Computed values

| compound | system | method | result |
|---|---|---|---|
| isolated neutral Lu–Ir diatomic system | lowest-energy electronic solution found | scalar-relativistic r2SCAN | E_HOMO at R = 1 Å -2.98 eV; E_HOMO at R = 1.1 Å -3.01 eV; E_HOMO at R = 1.2 Å -3.08 eV; E_HOMO at R = 1.3 Å -3.20 eV; E_HOMO at R = 1.4 Å -3.36 eV; E_HOMO at R = 1.5 Å -3.56 eV |
| an isolated pair of neutral Be and Nb atoms | lowest electronic state found | scalar-relativistic r2SCAN | E_HOMO at R = 0.1 Å -4.35 eV; E_HOMO at R = 0.125 Å -4.37 eV; E_HOMO at R = 0.15 Å -4.39 eV; E_HOMO at R = 0.2 Å -4.47 eV; E_HOMO at R = 0.25 Å -4.48 eV; E_HOMO at R = 0.3 Å -4.43 eV |
| isolated neutral In–Os diatomic system | lowest-energy electronic solution found | scalar-relativistic r2SCAN | E_HOMO at R = 0.4 Å -4.79 eV; E_HOMO at R = 0.45 Å -4.94 eV; E_HOMO at R = 0.5 Å -4.72 eV; E_HOMO at R = 0.6 Å -6.06 eV; E_HOMO at R = 0.7 Å -5.97 eV; E_HOMO at R = 0.8 Å -6.00 eV |
| isolated neutral P–S diatomic system | lowest-energy electronic solution found | scalar-relativistic r2SCAN | E_HOMO at R = 1.5 Å -3.66 eV; E_HOMO at R = 1.6 Å -3.98 eV; E_HOMO at R = 1.8 Å -4.61 eV |
| an isolated pair of neutral Ge and Os atoms | lowest electronic state found | scalar-relativistic r2SCAN | E_HOMO at R = 0.35 Å -2.63 eV; E_HOMO at R = 0.4 Å -2.94 eV; E_HOMO at R = 0.45 Å -3.11 eV; E_HOMO at R = 0.5 Å -3.68 eV; E_HOMO at R = 0.6 Å -4.94 eV; E_HOMO at R = 0.7 Å -4.91 eV |
| isolated neutral Ar–Ti diatomic system | lowest-energy electronic solution found | scalar-relativistic r2SCAN | E_HOMO at R = 1.8 Å -2.51 eV; E_HOMO at R = 2 Å -2.46 eV; E_HOMO at R = 2.2 Å -2.49 eV; E_HOMO at R = 2.4 Å -2.55 eV; E_HOMO at R = 2.6 Å -2.62 eV; E_HOMO at R = 2.8 Å -2.67 eV |
| an isolated pair of neutral Be and Ba atoms | lowest electronic state found | scalar-relativistic r2SCAN | E_HOMO at R = 0.125 Å -1.67 eV; E_HOMO at R = 0.15 Å -2.56 eV; E_HOMO at R = 0.2 Å -1.21 eV; E_HOMO at R = 0.25 Å -1.45 eV; E_HOMO at R = 0.3 Å -2.65 eV; E_HOMO at R = 0.35 Å -2.42 eV |
| an isolated pair of neutral Kr and Ag atoms | lowest electronic state found | scalar-relativistic r2SCAN | E_HOMO at R = 2.2 Å -3.93 eV; E_HOMO at R = 2.4 Å -4.10 eV; E_HOMO at R = 2.6 Å -4.28 eV; E_HOMO at R = 2.8 Å -4.44 eV; E_HOMO at R = 3 Å -4.58 eV |
| isolated neutral Li–Ar diatomic system | lowest-energy electronic solution found | scalar-relativistic r2SCAN | E_HOMO at R = 0.05 Å -2.27 eV; E_HOMO at R = 0.07 Å -2.40 eV; E_HOMO at R = 0.1 Å -2.47 eV; E_HOMO at R = 0.125 Å -2.62 eV; E_HOMO at R = 0.15 Å -2.89 eV; E_HOMO at R = 0.2 Å -2.71 eV |
| isolated neutral Ge–La diatomic system | lowest-energy electronic solution found | scalar-relativistic r2SCAN | E_HOMO at R = 0.7 Å -3.65 eV; E_HOMO at R = 0.8 Å -2.40 eV; E_HOMO at R = 0.9 Å -3.06 eV; E_HOMO at R = 1 Å -3.37 eV; E_HOMO at R = 1.1 Å -3.14 eV; E_HOMO at R = 1.2 Å -2.69 eV |
| isolated neutral Na–I diatomic system | lowest-energy electronic solution found | scalar-relativistic r2SCAN | E_HOMO at R = 0.5 Å -2.92 eV; E_HOMO at R = 0.6 Å -3.19 eV; E_HOMO at R = 0.7 Å -4.24 eV; E_HOMO at R = 0.8 Å -4.95 eV; E_HOMO at R = 0.9 Å -5.07 eV; E_HOMO at R = 1 Å -5.10 eV |
| isolated neutral Y–In diatomic system | lowest-energy electronic solution found | scalar-relativistic r2SCAN | E_HOMO at R = 0.7 Å -3.41 eV; E_HOMO at R = 0.8 Å -3.41 eV; E_HOMO at R = 0.9 Å -3.40 eV; E_HOMO at R = 1 Å -3.39 eV; E_HOMO at R = 1.1 Å -3.36 eV; E_HOMO at R = 1.2 Å -3.33 eV |
| isolated neutral Kr–Sb diatomic system | lowest-energy electronic solution found | scalar-relativistic r2SCAN | E_HOMO at R = 1.3 Å -3.26 eV; E_HOMO at R = 1.4 Å -3.29 eV; E_HOMO at R = 1.5 Å -3.33 eV; E_HOMO at R = 1.6 Å -3.38 eV; E_HOMO at R = 1.8 Å -3.51 eV; E_HOMO at R = 2 Å -3.63 eV |
| an isolated pair of neutral Rb and La atoms | lowest electronic state found | scalar-relativistic r2SCAN | E_HOMO at R = 0.35 Å -3.98 eV; E_HOMO at R = 0.4 Å -4.18 eV; E_HOMO at R = 0.45 Å -4.13 eV; E_HOMO at R = 0.5 Å -4.56 eV; E_HOMO at R = 0.6 Å -4.38 eV; E_HOMO at R = 0.7 Å -3.08 eV |
| isolated neutral Br–Au diatomic system | lowest-energy electronic solution found | scalar-relativistic r2SCAN | E_HOMO at R = 0.35 Å -4.39 eV; E_HOMO at R = 0.4 Å -4.31 eV; E_HOMO at R = 0.45 Å -3.74 eV; E_HOMO at R = 0.5 Å -3.54 eV; E_HOMO at R = 0.6 Å -3.06 eV; E_HOMO at R = 0.7 Å -3.17 eV |
| isolated neutral N–Sn diatomic system | lowest-energy electronic solution found | scalar-relativistic r2SCAN | E_HOMO at R = 0.45 Å -3.27 eV; E_HOMO at R = 0.5 Å -3.35 eV; E_HOMO at R = 0.6 Å -2.78 eV; E_HOMO at R = 0.7 Å -2.26 eV; E_HOMO at R = 0.8 Å -1.74 eV; E_HOMO at R = 0.9 Å -1.96 eV |
| isolated neutral Cl–Pt diatomic system | lowest-energy electronic solution found | scalar-relativistic r2SCAN | E_HOMO at R = 1.3 Å -5.11 eV; E_HOMO at R = 1.4 Å -5.13 eV; E_HOMO at R = 1.5 Å -5.23 eV; E_HOMO at R = 1.6 Å -5.37 eV; E_HOMO at R = 1.8 Å -5.70 eV; E_HOMO at R = 2 Å -6.00 eV |
| isolated neutral Cs–Tl diatomic system | lowest-energy electronic solution found | scalar-relativistic r2SCAN | E_HOMO at R = 0.9 Å -2.43 eV; E_HOMO at R = 1 Å -2.68 eV; E_HOMO at R = 1.1 Å -2.97 eV; E_HOMO at R = 1.2 Å -3.17 eV; E_HOMO at R = 1.3 Å -3.28 eV; E_HOMO at R = 1.4 Å -3.32 eV |
| isolated neutral Br–Pd diatomic system | lowest-energy electronic solution found | scalar-relativistic r2SCAN | E_HOMO at R = 0.3 Å -3.04 eV; E_HOMO at R = 0.35 Å -2.18 eV; E_HOMO at R = 0.4 Å -3.85 eV; E_HOMO at R = 0.45 Å -2.18 eV; E_HOMO at R = 0.5 Å -2.25 eV; E_HOMO at R = 0.6 Å -2.57 eV |
| an isolated pair of neutral Rh and Bi atoms | lowest electronic state found | scalar-relativistic r2SCAN | E_HOMO at R = 1.5 Å -4.09 eV; E_HOMO at R = 1.6 Å -4.33 eV; E_HOMO at R = 1.8 Å -4.53 eV; E_HOMO at R = 2 Å -4.52 eV; E_HOMO at R = 2.2 Å -4.47 eV; E_HOMO at R = 2.4 Å -4.66 eV |
| isolated neutral K–Ba diatomic system | lowest-energy electronic solution found | scalar-relativistic r2SCAN | E_HOMO at R = 0.6 Å -2.82 eV; E_HOMO at R = 0.7 Å -3.09 eV; E_HOMO at R = 0.8 Å -3.08 eV; E_HOMO at R = 0.9 Å -2.91 eV; E_HOMO at R = 1 Å -3.08 eV; E_HOMO at R = 1.1 Å -3.47 eV |
| isolated neutral Rh–Ir diatomic system | lowest-energy electronic solution found | scalar-relativistic r2SCAN | E_HOMO at R = 1.5 Å -3.86 eV; E_HOMO at R = 1.6 Å -4.29 eV; E_HOMO at R = 1.8 Å -4.15 eV; E_HOMO at R = 2 Å -4.67 eV; E_HOMO at R = 2.2 Å -4.59 eV |
| isolated neutral P–Ir diatomic system | lowest-energy electronic solution found | scalar-relativistic r2SCAN | E_HOMO at R = 0.6 Å -5.22 eV; E_HOMO at R = 0.7 Å -5.24 eV; E_HOMO at R = 0.8 Å -5.63 eV; E_HOMO at R = 0.9 Å -5.10 eV; E_HOMO at R = 1 Å -4.58 eV; E_HOMO at R = 1.1 Å -4.36 eV |
| isolated neutral Cl–Rh diatomic system | lowest-energy electronic solution found | scalar-relativistic r2SCAN | E_HOMO at R = 2 Å -5.34 eV |
| isolated neutral Cl–Mn diatomic system | lowest-energy electronic solution found | scalar-relativistic r2SCAN | E_HOMO at R = 1.8 Å -4.20 eV; E_HOMO at R = 2 Å -4.72 eV |
| isolated neutral Mg–K diatomic system | lowest-energy electronic solution found | scalar-relativistic r2SCAN | E_HOMO at R = 2.6 Å -2.50 eV; E_HOMO at R = 2.8 Å -2.50 eV; E_HOMO at R = 3 Å -2.52 eV; E_HOMO at R = 3.25 Å -2.55 eV; E_HOMO at R = 3.5 Å -2.58 eV |
| isolated neutral N–Sc diatomic system | lowest-energy electronic solution found | scalar-relativistic r2SCAN | E_HOMO at R = 0.9 Å -2.39 eV; E_HOMO at R = 1 Å -2.39 eV; E_HOMO at R = 1.1 Å -2.49 eV; E_HOMO at R = 1.2 Å -2.89 eV; E_HOMO at R = 1.3 Å -3.22 eV; E_HOMO at R = 1.4 Å -3.43 eV |
| an isolated pair of neutral Ti and Mn atoms | lowest electronic state found | scalar-relativistic r2SCAN | E_HOMO at R = 0.2 Å -4.24 eV; E_HOMO at R = 0.25 Å -3.35 eV; E_HOMO at R = 0.3 Å -4.46 eV; E_HOMO at R = 0.35 Å -4.14 eV; E_HOMO at R = 0.4 Å -4.49 eV; E_HOMO at R = 0.45 Å -4.77 eV |
| isolated neutral Cd–Re diatomic system | lowest-energy electronic solution found | scalar-relativistic r2SCAN | E_HOMO at R = 2.6 Å -4.11 eV; E_HOMO at R = 2.8 Å -4.21 eV |
| an isolated pair of neutral Ca and Tc atoms | lowest electronic state found | scalar-relativistic r2SCAN | E_HOMO at R = 0.6 Å -3.99 eV; E_HOMO at R = 0.7 Å -3.85 eV; E_HOMO at R = 0.8 Å -4.01 eV; E_HOMO at R = 0.9 Å -4.69 eV; E_HOMO at R = 1 Å -5.27 eV; E_HOMO at R = 1.1 Å -4.87 eV |
| isolated neutral P–Zr diatomic system | lowest-energy electronic solution found | scalar-relativistic r2SCAN | E_HOMO at R = 1.1 Å -3.68 eV; E_HOMO at R = 1.2 Å -3.25 eV; E_HOMO at R = 1.3 Å -2.77 eV; E_HOMO at R = 1.4 Å -3.54 eV; E_HOMO at R = 1.5 Å -3.68 eV; E_HOMO at R = 1.6 Å -3.86 eV |
| an isolated pair of neutral He and La atoms | lowest electronic state found | scalar-relativistic r2SCAN | E_HOMO at R = 1.4 Å -3.11 eV; E_HOMO at R = 1.5 Å -3.07 eV; E_HOMO at R = 1.6 Å -3.05 eV; E_HOMO at R = 1.8 Å -3.02 eV; E_HOMO at R = 2 Å -3.00 eV; E_HOMO at R = 2.2 Å -2.99 eV |